{"formula": "cubic carbon", "sg": "Fd-3m", "case": "O–Ge defect pair (OC–GeC), charge +1, spin 1/2, about Cs symmetry, nucleus: C with 4 C at 1.53 to 1.54 Å, 3.7 Å from the atom with the most spin, mean of 2 alike", "xc": "r2SCAN on HSE06 geometries", "remark": "in a test radical the isotropic part was over 25% off the all-electron value", "¹³C isotropic hyperfine parameter a_iso [MHz]": 12.7, "anisotropic ¹³C HFC A_aniso (A∥ = A_iso + 2A_aniso) [MHz]": 1.62}
{"formula": "4H-silicon carbide", "case": "O–Si defect pair (O_i–Si_C), 4H polytype, charge +1, spin 1/2, on the quasi-cubic site of C, about C1 symmetry, nucleus: C with 4 Si at 1.89 to 1.91 Å, 2.88 Å from the atom with the most spin", "xc": "HSE06", "remark": "this charge is never the stable one", "¹³C isotropic hyperfine parameter a_iso [MHz]": 86.3, "anisotropic ¹³C HFC A_aniso (A∥ = A_iso + 2A_aniso) [MHz]": 14.1, "Voronoi atomic spin population ρ [electrons]": 0.152, "atomic s spin population ρs (PAW sphere) [electrons]": 0.014, "l = 1 component of the spin population in the atom's PAW sphere [electrons]": 0.077}